DFT results

CoAg3 (Pm-3m) by PET-OMat-S (machine-learned potential) => longitudinal wave speed cL in a polycrystal 3.648 km s⁻¹, transverse sound velocity vt of the polycrystalline aggregate 1.627 km s⁻¹, elastic-constant Debye temperature TD 215.1 K
Hf2ZrVN4 (Pmmm), lattice parameters set to Hf2ZrTiN4 values by hybrid DFT (HSE06) => longitudinal wave speed cL in a polycrystal 7.018 km s⁻¹, transverse sound velocity vt of the polycrystalline aggregate 4.144 km s⁻¹, elastic-constant Debye temperature TD 612.1 K
Cu7Cd (Fm-3m) by PET-OMAD-S (machine-learned potential) => longitudinal wave speed cL in a polycrystal 4.641 km s⁻¹, transverse sound velocity vt of the polycrystalline aggregate 2.262 km s⁻¹, elastic-constant Debye temperature TD 327.0 K
Ta3Hg (Pm-3n) by PET-MAD-S 1.6 (machine-learned potential) => longitudinal wave speed cL in a polycrystal 3.665 km s⁻¹, transverse sound velocity vt of the polycrystalline aggregate 1.495 km s⁻¹, elastic-constant Debye temperature TD 191.3 K